DFT results

Calculations on La2Ir12P7 (P-6) with DFT (r2SCAN) yield a calculated E_gap with SO coupling of 0.00 eV.